Simulation summary

beta-NiAl, neutral N interstitial, 32-atom cell
functional: optB88-vdW
density of states within about 0.4 eV of the Fermi level: 0.389 states/eV per atom